Computed values

RbCrV2O7 in P2/c, no. 13 was studied in r²SCAN+U, where its mean Rb Bader volume equals 23.9 Å³, its mean Cr Bader volume equals 7.7 Å³, its mean V Bader volume equals 6.6 Å³ and its mean O Bader volume equals 13.3 Å³.
FeRhPt3 in Cmcm, no. 63 was studied in r2SCAN meta-GGA, where its mean Fe Bader volume equals 9.6 Å³, its mean Rh Bader volume equals 14.1 Å³ and its mean Pt Bader volume equals 16.3 Å³.
Within r2SCAN meta-GGA, Sc12Co5Zn in Immm, no. 71 is found to have a mean Sc Bader volume of 14.5 Å³, a mean Co Bader volume of 26.7 Å³ and a mean Zn Bader volume of 35.2 Å³.
Sr3Mg2Bi4 in C2/m, no. 12 was studied in r²SCAN+rVV10, where its mean Sr Bader volume equals 21.6 Å³, its mean Mg Bader volume equals 8.5 Å³ and its mean Bi Bader volume equals 54.5 Å³.